a-SiO2 with F coverage of 4.1 nm⁻², Al atom (bonded to 2 C and Cl, and to F of the surface) of intact adsorbed AlMe2Cl, at a coverage of 0.69/nm² by r2SCAN+rVV10 (remark: one small patch, and a learned potential made the glass; the surface is metastable, as it has a lower form; at best metastable, as a reacted form is lower) -> shortest bond length Al-C 1.94 Å, longest bond length Al-C 1.95 Å, bond length Al-Cl 2.15 Å, bond length Al-F (to the surface) 2.13 Å, height above the adsorbate-free surface's top heavy atom 0.0 Å